Simulation summary

formula  space group  system  theory  remark  doped-site bond distance d_avg, averaged over the 4 nearest neighbours [Å]
wurtzstannite Cu2ZnSiSe4  -  Cl-on-Se substitution (site 3 of 3), 1 in 16  r2SCAN  doubtful: the cells may differ in a second way, such as a distortion that only some of them made, so their differences needn't come from the stated change  2.882
Mo6BiSe8  R-3  P-on-Se substitution (4-fold site), 1 in 16  r2SCAN  doubtful: a label or description may not fit the structure that was computed  2.515